DD-r²SCANH with spin-orbit coupling gives tetragonal lanthanum yttrium vanadium oxide (LaYV₂O₈) (No. 119) an Eg^dir − Eg (DD-r2SCANH) of 0.01 eV. DD-r²SCANH gives monoclinic B₄P₂O₁₁ (No. 8) an Eg^dir − Eg (DD-r2SCANH) of 0.03 eV. DD-r²SCANH with spin-orbit coupling gives orthorhombic ordered ZrBr₀.₅Cl₁.₅ (No. 62) an Eg^dir − Eg (DD-r2SCANH) of 0.41 eV. DD-r²SCANH gives B3O4F (Fdd2) an Eg^dir − Eg (DD-r2SCANH) of 0.07 eV. DD-r²SCANH gives orthorhombic potassium nickel sulfide (K₂NiS₂) (No. 71) an Eg^dir − Eg (DD-r2SCANH) of 0.45 eV. DD-r²SCANH with spin-orbit coupling predicts that HfGeO4 (I41/a) has an Eg^dir − Eg (DD-r2SCANH) of 0.18 eV. DD-r²SCANH with spin-orbit coupling gives trigonal thallium copper sulfide (TlCu₃S₂) (No. 164) an Eg^dir − Eg (DD-r2SCANH) of 0.04 eV. DD-r²SCANH predicts that alpha-ScO(OH) has an Eg^dir − Eg (DD-r2SCANH) of 0.06 eV. DD-r²SCANH with spin-orbit coupling predicts that cubic lead actinium oxide (Pb₂Ac₂O₇) (No. 227) has an Eg^dir − Eg (DD-r2SCANH) of 0.00 eV. DD-r²SCANH with spin-orbit coupling gives orthorhombic zinc aluminum tantalum nitride (Zn₂Al₂TaN₅) (No. 36) an Eg^dir − Eg (DD-r2SCANH) of 0.00 eV. DD-r²SCANH with spin-orbit coupling gives monoclinic gallium tantalum oxide (GaTaO₄) (No. 4) an Eg^dir − Eg (DD-r2SCANH) of 0.04 eV. DD-r²SCANH with spin-orbit coupling gives monoclinic ordered Hg₀.₈Cd₀.₂O (No. 5) an Eg^dir − Eg (DD-r2SCANH) of 0.05 eV. DD-r²SCANH with spin-orbit coupling predicts that tetragonal BeGaBS₄ (No. 82) has an Eg^dir − Eg (DD-r2SCANH) of 0.10 eV. DD-r²SCANH with spin-orbit coupling predicts that FrRbHfF6 (P3m1) has an Eg^dir − Eg (DD-r2SCANH) of 0.03 eV. DD-r²SCANH with spin-orbit coupling predicts that tetragonal K₂Sr(O₂)₂ (No. 122) has an Eg^dir − Eg (DD-r2SCANH) of 0.09 eV. DD-r²SCANH with spin-orbit coupling predicts that monoclinic lithium zirconium titanium oxide (Li₄ZrTiO₆) (No. 5) has an Eg^dir − Eg (DD-r2SCANH) of 0.07 eV. DD-r²SCANH with spin-orbit coupling predicts that CsScSi2O5(OH)2 (P21) has an Eg^dir − Eg (DD-r2SCANH) of 0.03 eV. DD-r²SCANH with spin-orbit coupling predicts that tetragonal potassium copper molybdenum sulfide (KCuMoS₄) (No. 82) has an Eg^dir − Eg (DD-r2SCANH) of 0.55 eV. DD-r²SCANH with spin-orbit coupling predicts that trigonal LaSiBO₅ (No. 144) has an Eg^dir − Eg (DD-r2SCANH) of 0.00 eV. DD-r²SCANH with spin-orbit coupling gives RaBa2Cl6 (Immm) an Eg^dir − Eg (DD-r2SCANH) of 0.04 eV. DD-r²SCANH with spin-orbit coupling predicts that monoclinic cesium indium gallium hydride (Cs₂InGaH₄) (No. 11) has an Eg^dir − Eg (DD-r2SCANH) of 0.05 eV. DD-r²SCANH with spin-orbit coupling gives KInAt4 (I-42m) an Eg^dir − Eg (DD-r2SCANH) of 0.00 eV. DD-r²SCANH with spin-orbit coupling gives orthorhombic KAlICl₃ (No. 62) an Eg^dir − Eg (DD-r2SCANH) of 0.00 eV. DD-r²SCANH with spin-orbit coupling predicts that HfZrO4 (Pm) has an Eg^dir − Eg (DD-r2SCANH) of 0.27 eV.